Task: estimate the rev-vdW-DF2 result for the reaction Rh(EtCp)(chd)* → Rh(cyclo[C(CHCH3)CHCHCHCH])(chd)* + H* on Rh(211) precovered with 1.1 (EtCp) per nm² (1.78 nm² cell, chd: 1,3-cyclohexadiene) (remark: this method missed its lab check on clean surfaces' barriers; an adsorbate's ring lies on the surface, and has nearly left its metal; DFT didn't follow the whole path).
Answer: activation energy from the adsorbed reactant 0.67 eV

Q: What does RPBE//rev-vdW-DF2 give for the decomposition of surface-bound CHCCCHCHO to surface-bound CHCCCHCO and hydrogen adatom on Ir(100)?
A: The activation energy from the adsorbed reactant is 0.48 eV.